When InGa7Se5S3 [P3m1] (-4.5% biaxial strain in the (0001) plane, other dimensions held) is calculated with HSE06+D3, the calculated minimum direct band gap is 2.933 eV, the E_strain is 44.53 meV/atom and the average in-plane stress (tensile positive) is -8.188 GPa.
We ran mTASK on In3Ga4P6As [Cm] and found that its calculated minimum direct band gap is 2.172 eV.
We ran DD-r2SCANH on Li2BeSnSe4 [I-4] and found that its calculated minimum direct band gap is 3.290 eV.
We ran HSE06+D3(BJ) on C6H2Cl4 [P21/c] and found that its calculated minimum direct band gap is 4.618 eV.
As measured, unstrained Si (diamond, Fd-3m) has a smallest direct gap of 3.4 eV (approximate). As measured, unstrained Si (phase not stated) has a hole mass of 0.16 m_e (lowest hole mass). We ran sX-LDA on hexagonal diamond Si [P63/mmc] (+1.5% shear strain between [11-20] and [0001]) and found that its calculated minimum direct band gap is 1.265 eV and its reciprocal of the direction-averaged inverse hole effective mass is 0.251 m₀.
When GaB2As3 [Imm2] is calculated with HSE06, the calculated minimum direct band gap is 1.488 eV.
Measurements on unstrained MgSiO3 (enstatite, Pbca) find a band gap of 8.8 eV (300 K, normal-incidence specular reflectance). We ran AK13 on MgSiO3 post-perovskite (+2.4% [100] uniaxial strain, lateral dimensions fixed) and found that its calculated minimum direct band gap is 6.144 eV.
We ran PBEsol on HfZrTi2O8 [Cm] and found that its calculated minimum direct band gap is 2.971 eV.
When InAlS2Se [Cmc21] (+1.5% biaxial strain in the (010) plane) is calculated with rev-vdW-DF2, the calculated minimum direct band gap is 1.325 eV.
When Ba2TlO3F [P4/nmm] (with the lattice vectors of Ba2InO3F) is calculated with HSE06, the calculated minimum direct band gap is 3.097 eV.
We ran HSE06 on Rb2Li2SeTe [P4mm] and found that its calculated minimum direct band gap is 3.107 eV.
In experiments on unstrained InGaZnO4 (R-3m), the band gap is 3.5 eV (single crystal). We ran r2SCAN on InGaZnO4 [R3m] (under +3% shear between [11-20] and [1-100]) and found that its calculated minimum direct band gap is 1.677 eV.
When C3H5NS2 [P-1] is calculated with OFR2, the calculated minimum direct band gap is 2.887 eV.
We ran GW (G0W0 from PBE) on PdSBr [C2/m] and found that its calculated minimum direct band gap is 1.647 eV.
When ordered Ba0.25Sr0.75O2 [Pmm2] (under +2.25% shear between [001] and [100]) is calculated with HSE06, the calculated minimum direct band gap is 4.585 eV and the median optical excitation energy is 11.48 eV.
When Zr2SiGeO8 [Pmma] is calculated with r2SCAN, the calculated minimum direct band gap is 1.976 eV.